Calculated properties

[RPBE] Zr at the Σ13 (510)[001] symmetric tilt grain boundary in fcc Cu, Γ = 1/0.98 atoms/nm² (remark: the same calculation in r2SCAN missed its lab check): impurity segregation energy from substitutional solution in bulk copper, energetically most favourable site (negative if bound) = -1.50 eV